Task: estimate the scalar-relativistic Hartree-Fock result for an isolated pair of neutral Fe and As atoms (lowest electronic state found, spin-unrestricted) (remark: unlike r2SCAN's).
Answer: Nα − Nβ at R = 0.25 Å 3, Nα − Nβ at R = 1.1 Å 5, Nα − Nβ at R = 1.2 Å 5, Nα − Nβ at R = 1.3 Å 5, Nα − Nβ at R = 1.4 Å 5 and Nα − Nβ at R = 1.5 Å 5

Q: What does r²SCAN give for Rh_{Hf} in m-HfO2 (total magnetic moment 1 μB for q = -2 and 0 μB for q = -3, metastable configuration at q = -3) (remark: a lower electronic state was found; one vibration describes it poorly; such barriers missed their lab check, and real ones can be far lower)?
A: The classical electron capture barrier at charge -2 from the configuration coordinate diagram is 0.24 eV and the activation barrier for capture of an electron at charge -2, Marcus model is 0.13 eV.

Task: estimate the r²SCAN+rVV10 result for a single Rh atom adsorbed on Ta(100).
Answer: place-exchange energy with a surface atom 1.620 eV

Q: What does PBE0-D3(BJ) give for the gas-phase reaction GeH3(OMe) → GeH4 + HCHO (remark: a structure keeps a stray imaginary mode)?
A: The magnitude of the imaginary vibrational frequency at the first-order saddle point is 804 cm⁻¹, the RTS(C-H) for bond breaking is 1.329 Å, the RTS(Ge-O) for bond breaking is 2.202 Å and the TS Ge-H bond distance (bond being made) is 1.722 Å.

Task: estimate the binary-encounter-Bethe (BEB) theory on Hartree-Fock orbitals with an ωB97M-V threshold result for gaseous SiMe3(OH) (name: hydroxytrimethylsilane) (remark: not checked against measurements).
Answer: maximum total electron ionization cross section σ_max 13.3 Å² and peak position of the electron-impact ionization cross section 76 eV

Q: What does PBEsol + Boltzmann transport with a constant mean free path give for Ni3C (R-3c) (relaxed using the r2SCAN functional) (remark: the same calculation in r2SCAN missed its lab check)?
A: The ordinary RH at 295 K (H ∥ a, low-field limit, negative if electron-like) is -1.39 ×10⁻¹⁰ m³/C, the low-field ordinary Hall coefficient RH at 295 K for B ∥ c is 1.36 ×10⁻¹⁰ m³/C and the ordinary Hall coefficient R0 in the weak-field limit at 295 K, averaged over directions (negative for electron-like carriers) is -0.470 ×10⁻¹⁰ m³/C.

Q: What does r²SCAN give for fluorine impurity at the (11-21)[1-100] symmetric tilt boundary in hexagonal close-packed ruthenium (lowest-energy site, one solute atom per 0.84 nm²)?
A: The shortest F-Ru distance from the solute is 2.18 Å, the net Bader charge of the F solute is -0.70 e and the V_Voronoi of the F solute is 13.5 Å³.

Task: estimate the r²SCAN-D4//ωB97X-D3(BJ) result for gaseous SiHI (name: iodosilylene) (remark: not checked against measurements).
Answer: EA_vert 1.48 eV, adiabatic electron affinity 1.68 eV and first VDE of the corresponding monoanion 1.73 eV